Calculated properties

| crystal | space group | case | functional | remark | result |
|---|---|---|---|---|---|
| Sc2Ni6Si | P-3m1 | (0001) surface, 10.6 Å thick layer | HSE06 | - | average DOS within approximately ±0.2 eV of the Fermi level 0.213 states/eV per atom |
| Sc5IrZn4 | P4/mmm | - | r2SCAN+rVV10 | - | average DOS within approximately ±0.2 eV of the Fermi level 0.678 states/eV per atom |
| Ti4WRu3 | P4/mmm | (110) surface, 8.6 Å thick layer | r2SCAN | - | average DOS within approximately ±0.2 eV of the Fermi level 0.880 states/eV per atom |
| Ta5W4Ru | P4/mmm | (110) surface, 4.5 Å thick layer | rev-vdW-DF2 | - | average DOS within approximately ±0.2 eV of the Fermi level 1.318 states/eV per atom |
| Sn3Sb2As | I4/mmm | (110) surface, 12.0 Å thick layer | SCAN+rVV10 | - | average DOS within approximately ±0.2 eV of the Fermi level 0.387 states/eV per atom |
| K2MgCoH6 | P-3m1 | - | LDA | - | average DOS within approximately ±0.2 eV of the Fermi level 0.296 states/eV per atom |
| Ta2Nb | I4/mmm | (100) surface, 6.6 Å film | HISS+SOC | - | average DOS within approximately ±0.2 eV of the Fermi level 0.803 states/eV per atom |
| ScCl | R-3m | sheet, 1 layer | rVV10 | - | average DOS within approximately ±0.2 eV of the Fermi level 1.868 states/eV per atom |
| Mo6Ag | Fmmm | (100) surface, 7.8 Å thick layer | HSE06 | - | average DOS within approximately ±0.2 eV of the Fermi level 0.707 states/eV per atom |
| Pt5Ge | C2/m | (110) surface, 13.4 Å thick layer | HSE06 | - | average DOS within approximately ±0.2 eV of the Fermi level 0.522 states/eV per atom |
| Y3PdCu2 | P4/mmm | (110) surface, 4.9 Å thick layer | r2SCAN | - | average DOS within approximately ±0.2 eV of the Fermi level 0.864 states/eV per atom |
| Co3PtPd2 | - | (100) film, about 11 Å thick (on the ordered crystal's own axes), with Ni for the outermost Pd | r2SCAN | - | average DOS within approximately ±0.2 eV of the Fermi level 0.910 states/eV per atom; spin polarisation in the vicinity of the Fermi level -71.49 %; maximum site-projected spin moment 2.167 Bohr magnetons |
| Y3Rh2Sn | - | film with its surfaces parallel to the (101) planes, ca. 10 Å thick, in the ordered crystal's own setting | HSEsol | - | average DOS within approximately ±0.2 eV of the Fermi level 0.419 states/eV per atom |
| TiRuSi | Pnma | (010) surface, 7.9 Å thick layer | r2SCAN+D3(BJ)+SOC | - | average DOS within approximately ±0.2 eV of the Fermi level 0.705 states/eV per atom |
| HfIr2In | I4/mmm | (100) surface, 4.3 Å thick layer | r2SCAN+D3(BJ)+SOC | doubtful | average DOS within approximately ±0.2 eV of the Fermi level 0.747 states/eV per atom |
| Ti3InS6 | R-3 | - | r2SCAN | - | average DOS within approximately ±0.2 eV of the Fermi level 0.415 states/eV per atom |
| Zr2Co2Cu | P4/mbm | (101) surface, 12.2 Å thick layer | r2SCAN | - | average DOS within approximately ±0.2 eV of the Fermi level 0.840 states/eV per atom |
| LaYAu4 | P4/mmm | - | HSE06 | - | average DOS within approximately ±0.2 eV of the Fermi level 0.368 states/eV per atom |
| Co5Te6 | R-3 | (10-11) surface, 5.4 Å film | SG4 | - | average DOS within approximately ±0.2 eV of the Fermi level 1.000 states/eV per atom |
| CoNi2 | Immm | (001) surface, 7.3 Å film | HISS | doubtful: the cells may be in different spin or electronic states, so their differences needn't come from the stated change | average DOS within approximately ±0.2 eV of the Fermi level 0.287 states/eV per atom; spin polarisation in the vicinity of the Fermi level -20.81 %; maximum site-projected spin moment 2.227 Bohr magnetons |
| HfAlC2 | P4/mmm | (110) surface, 9.0 Å thick layer | MGGAC | doubtful | average DOS within approximately ±0.2 eV of the Fermi level 0.554 states/eV per atom |
| La3ZnIn2 | P4/mmm | (101) surface, 10.8 Å thick layer | MS-B86bl | - | average DOS within approximately ±0.2 eV of the Fermi level 0.978 states/eV per atom |
| ScIrAl2 | Cmcm | (001) surface, 10.5 Å thick layer | PBEsol | - | average DOS within approximately ±0.2 eV of the Fermi level 0.534 states/eV per atom |
| LaFeSi2 | Cmcm | (001) surface, 4.0 Å thick layer | r2SCAN | - | average DOS within approximately ±0.2 eV of the Fermi level 0.644 states/eV per atom; spin polarisation in the vicinity of the Fermi level 2.15 %; maximum site-projected spin moment 2.215 Bohr magnetons |
| AuInSb | P3m1 | - | HSE06 | - | average DOS within approximately ±0.2 eV of the Fermi level 0.466 states/eV per atom; Fermi velocity averaged over the Fermi surface 11.04 10⁵ m/s |
| Ca2NiC2 | P-3m1 | (010) surface, 8.9 Å thick layer | HSE06 | - | average DOS within approximately ±0.2 eV of the Fermi level 0.398 states/eV per atom |
| PdGeBi | C2/m | (100) surface, 17.5 Å film | LDA | - | average DOS within approximately ±0.2 eV of the Fermi level 0.391 states/eV per atom |
| Mg5Zn | R32 | (10-10) surface, 4.6 Å thick layer | PBEsol | - | average DOS within approximately ±0.2 eV of the Fermi level 0.609 states/eV per atom |
| TiCoAs | Pnma | (010) surface, 3.7 Å thick layer | PBEsol | - | average DOS within approximately ±0.2 eV of the Fermi level 1.113 states/eV per atom |
| ScHfN2 | R-3m | (11-20) surface, 4.8 Å film | HSE06 | - | average DOS within approximately ±0.2 eV of the Fermi level 0.391 states/eV per atom |
| La3FeC3 | Cmcm | (110) surface, 13.4 Å film | HSE03 | - | average DOS within approximately ±0.2 eV of the Fermi level 0.279 states/eV per atom; spin polarisation in the vicinity of the Fermi level 20.77 %; maximum site-projected spin moment 1.799 Bohr magnetons |
| nickel selenide | P-3m1 | 2D form, 4-layer slab | LDA | - | average DOS within approximately ±0.2 eV of the Fermi level 0.860 states/eV per atom |